Q: What does rVV10 give for a neutral S-on-Mo antisite (site 1 of 2) in monoclinic NbMo2VS8 [Cm] (24-atom cell, from the pure elements)?
A: The ΔEf is 4.3 eV.

Task: estimate the r²SCAN result for a neutral Sc vacancy (site 1 of 3) in YSc5S6 [C2/m] (36-atom cell, from the pure elements).
Answer: ΔEf 0.9 eV

Q: What does r2SCAN+SOC give for a neutral H interstitial in SrMgCu2Si2 [P-3m1] (24-atom cell, from the pure elements) (remark: doubtful: it includes the strain energy of another functional's geometry)?
A: The ΔEf is -0.3 eV.

Q: What does r²SCAN give for a neutral Sr-on-Ba antisite in trigonal Zn2AgSr3Ba3 [P31m] (27-atom cell, from the pure elements)?
A: The ΔEf is -0.1 eV.